formula, symmetry, functional, result
CaNb4O11, P6322, r2SCAN meta-GGA, powder d 0.00 pm/V; largest d with pump and harmonic polarised alike 0.00 pm/V
hexagonal BaBr2, P-62m, r2SCAN meta-GGA, powder d 0.56 pm/V; largest d with pump and harmonic polarised alike 0.81 pm/V; Miller ratio 0.035 pm/V
Sr5(BO3)3Cl, C2221, r2SCAN meta-GGA, powder d 0.46 pm/V; largest d with pump and harmonic polarised alike 0.62 pm/V; Miller ratio 0.063 pm/V
Ag2CdSiS4, Pmn21, r2SCAN meta-GGA, powder d 6.85 pm/V; largest d with pump and harmonic polarised alike 16.1 pm/V; Miller ratio 0.063 pm/V
Sr2YAlS5, Cmc21, r2SCAN meta-GGA, powder d 2.69 pm/V; largest d with pump and harmonic polarised alike 4.18 pm/V; Miller ratio 0.047 pm/V
C6H8BKN4, Cmc21, r2SCAN meta-GGA, powder d 0.23 pm/V; largest d with pump and harmonic polarised alike 0.55 pm/V; Miller ratio 0.059 pm/V
WS2, P-6m2, r2SCAN meta-GGA, powder d 4.31 pm/V; largest d with pump and harmonic polarised alike 6.24 pm/V; Miller ratio 0.006 pm/V
Al2Si2O5(OH)4, P1, r2SCAN meta-GGA, powder d 0.39 pm/V; largest d with pump and harmonic polarised alike 0.89 pm/V; Miller ratio 0.124 pm/V